Q: What does MVS give for alpha-cristobalite silicon dioxide?
A: The mh* (harmonic average over directions) is 1.814 mₑ.

Q: What does PET-MAD-S 1.6 (machine-learned potential) give for AlGeMg2Sr (I4mm)?
A: The bulk modulus B is 43 GPa.

Task: estimate the DFT (r2SCAN) result for Ge3Y (Cmcm) (-1% biaxial strain in the (100) plane).
Answer: volume per atom 20.4 Å^3/atom

Task: estimate the hybrid DFT (HSE06) result for MnNi7 (Fm-3m) (at 8 GPa).
Answer: electronic density of states near the Fermi level (within about 0.2 eV) 0.349 states/eV per atom, spin polarization near EF -31.17 % and maximum site-projected spin moment 3.857 Bohr magnetons

Q: What does DFT (r2SCAN) give for InSb (Pmna) (+3% uniaxial strain along [001])?
A: The maximum first-shell Sb–neighbour separation r_max is 3.254 Å and the mean strain normal to the load axis is -0.825 %.

Task: estimate the DFT-PBEsol result for Mo5TaTiV (I4mm).
Answer: volume per atom 15.2 Å^3/atom

Q: What does SOGGA give for In3La4 (R-3) (remark: doubtful: it includes the strain energy of another functional's geometry)?
A: The ΔEf is -0.45 eV/atom.

Task: estimate the DFT-PBEsol result for CCr3N3Nb (P3m1).
Answer: volume per atom 8.7 Å^3/atom